Q: What does LAK give for orthorhombic WMo (Cmmm, no. 65)?
A: The density of states within about 0.2 eV of the Fermi level is 0.446 states/eV per atom.

Task: estimate the DFT (LDA) result for W3Ge2Si4 (Cm) (+2.25% biaxial strain in the (100) plane) (remark: doubtful).
Answer: density of states within about 0.2 eV of the Fermi level 0.147 states/eV per atom

Q: What does DFT-PBEsol give for rhombohedral PbSi3C2Ge2 (R3m, no. 160) (remark: doubtful)?
A: The density of states within about 0.2 eV of the Fermi level is 0.222 states/eV per atom.

Task: estimate the DFT-r2SCAN result for Cu2CdPb (Fm-3m).
Answer: density of states within about 0.2 eV of the Fermi level 0.291 states/eV per atom and mean Fermi velocity 11.86 10⁵ m/s

Task: estimate the rev-vdW-DF2 result for trigonal Mn2SeTe (P3m1, no. 156) (remark: not the ground state; doubtful).
Answer: density of states within about 0.2 eV of the Fermi level 0.387 states/eV per atom and spin polarisation near the Fermi level -43.39 %

Q: What does DFT-PBEsol give for Ag4CuNiSn2 (Pm) (-3.6% biaxial strain in the (001) plane, other dimensions held)?
A: The density of states within about 0.2 eV of the Fermi level is 0.374 states/eV per atom.

Task: estimate the DFT-PBE result for La2WMoN6 (Pmm2).
Answer: density of states within about 0.2 eV of the Fermi level 0.084 states/eV per atom

Q: What does DFT (LDA) give for tetragonal La2Pt3Pd3 (P-4m2, no. 115) (biaxial ε∥ = +2%, (100) plane) (remark: doubtful)?
A: The density of states within about 0.2 eV of the Fermi level is 0.465 states/eV per atom.

Task: estimate the DFT-PBE result for monoclinic TiPtSi2 (P21/m, no. 11) (biaxial ε∥ = +0.75%, (001) plane).
Answer: density of states within about 0.2 eV of the Fermi level 0.325 states/eV per atom

Q: What does revPBE give for tetragonal MnSi2 (I4/mmm, no. 139)?
A: The density of states within about 0.2 eV of the Fermi level is 0.278 states/eV per atom, the mean Fermi velocity is 4.212 10⁵ m/s, the spin polarisation near the Fermi level is 72.95 % and the largest spin moment on one atom is 1.023 μB.

Q: What does DFT-PBEsol give for Ti2Zr2MoC5 (R3m)?
A: The density of states within about 0.2 eV of the Fermi level is 0.260 states/eV per atom.

Q: What does rSCAN give for bct Sn (I4/mmm)?
A: The density of states within about 0.2 eV of the Fermi level is 0.497 states/eV per atom and the mean Fermi velocity is 16.15 10⁵ m/s.

Q: What does DFT-r2SCAN give for 1T-PtSe2?
A: The density of states within about 0.2 eV of the Fermi level is 0.199 states/eV per atom.

Task: estimate the DFT-PBEsol result for trigonal Ta2GeSn (P3m1, no. 156).
Answer: density of states within about 0.2 eV of the Fermi level 0.532 states/eV per atom and mean Fermi velocity 4.254 10⁵ m/s

Task: estimate the DFT-PBE result for rhombohedral Sb (R-3m) (remark: doubtful).
Answer: density of states within about 0.2 eV of the Fermi level 0.066 states/eV per atom

Task: estimate the DFT-PBEsol result for hexagonal AgIn3 (P-6m2, no. 187).
Answer: density of states within about 0.2 eV of the Fermi level 0.432 states/eV per atom and mean Fermi velocity 9.866 10⁵ m/s

Q: What does DFT-PBE give for AuCu3-type LaSn3 (remark: doubtful)?
A: The density of states within about 0.2 eV of the Fermi level is 0.619 states/eV per atom.

Q: What does DFT-r2SCAN give for orthorhombic GaAlNP (Pmm2, no. 25) (remark: doubtful)?
A: The density of states within about 0.2 eV of the Fermi level is 0.019 states/eV per atom.

Task: estimate the AM05 result for rhombohedral MgAl (R-3m, no. 166) ([1-100] axis strained uniaxially by +0.5%).
Answer: density of states within about 0.2 eV of the Fermi level 0.414 states/eV per atom and mean Fermi velocity 11.80 10⁵ m/s

Q: What does revTPSS give for monoclinic CoAl5 (P2/m, no. 10) (biaxial ε∥ = +2%, (001) plane)?
A: The density of states within about 0.2 eV of the Fermi level is 0.388 states/eV per atom.

Q: What does r2SCAN+rVV10 give for TaSe2 (P63/mmc)?
A: The density of states within about 0.2 eV of the Fermi level is 0.772 states/eV per atom.

Task: estimate the DFT-PBEsol result for Ni2NH (P-4m2) (remark: doubtful).
Answer: density of states within about 0.2 eV of the Fermi level 0.239 states/eV per atom

Task: estimate the SCAN result for hexagonal LaAg2 (P6/mmm, no. 191) (lattice fixed to that of LaCu2).
Answer: density of states within about 0.2 eV of the Fermi level 0.547 states/eV per atom and mean Fermi velocity 6.117 10⁵ m/s

Q: What does BLYP give for orthorhombic TiVO4 (Cmmm, no. 65)?
A: The density of states within about 0.2 eV of the Fermi level is 0.495 states/eV per atom, the spin polarisation near the Fermi level is 99.84 % and the largest spin moment on one atom is 0.948 μB.

Task: estimate the DFT-r2SCAN result for tetragonal Si2CGe (P-4m2, no. 115).
Answer: density of states within about 0.2 eV of the Fermi level 0.118 states/eV per atom

Task: estimate the rSCAN result for rutile TaO2 (P42/mnm) (at 3 GPa).
Answer: density of states within about 0.2 eV of the Fermi level 0.368 states/eV per atom

Task: estimate the vdW-DF-cx result for VP2 (P6/mmm).
Answer: density of states within about 0.2 eV of the Fermi level 0.898 states/eV per atom

Task: estimate the DFT-PBE result for tetragonal Ti4CN2 (I4/mmm, no. 139).
Answer: density of states within about 0.2 eV of the Fermi level 0.617 states/eV per atom

Q: What does DFT-PBE give for L21 MnNi2Ge (at 2.5 GPa)?
A: The density of states within about 0.2 eV of the Fermi level is 0.666 states/eV per atom, the mean Fermi velocity is 4.055 10⁵ m/s, the spin polarisation near the Fermi level is -24.26 % and the largest spin moment on one atom is 3.408 μB.

Q: What does DFT (LDA) give for Na4IrO4 (I4/m) (-2.4% uniaxial strain along [110])?
A: The density of states within about 0.2 eV of the Fermi level is 0.460 states/eV per atom, the spin polarisation near the Fermi level is -6.23 %, the largest spin moment on one atom is 1.259 μB, the energy relative to the unstrained cell is 2.764 meV/atom and the uniaxial stress, positive in tension is -2.867 GPa.

Task: estimate the r2SCAN+rVV10 result for rhombohedral HfNb4C5 (R-3m, no. 166) (+2.4% biaxial strain parallel to (0001), zero out-of-plane strain) (remark: doubtful).
Answer: density of states within about 0.2 eV of the Fermi level 0.227 states/eV per atom

Q: What does DFT-r2SCAN give for B1 InSb?
A: The density of states within about 0.2 eV of the Fermi level is 0.611 states/eV per atom and the mean Fermi velocity is 9.804 10⁵ m/s.